Calculated properties

Task: estimate the r2SCAN result for Y5Co2Au (space group I4/mcm).
Answer: C*ab 1, CIE L* 78, redness (a*) 1, CIE 1976 colour parameter b* 0.0, minimum plasma frequency over polarization directions 1.27 eV and principal plasma energy ratio ħω_p,mid/ħω_p,max 0.89

Q: What does r2SCAN give for Heusler Rh2MnAl?
A: The C*ab is 1, the CIE L* is 76, the redness (a*) is 0.00, the CIE 1976 colour parameter b* is 1, the minimum plasma frequency over polarization directions is 3.74 eV and the principal plasma energy ratio ħω_p,mid/ħω_p,max is 1.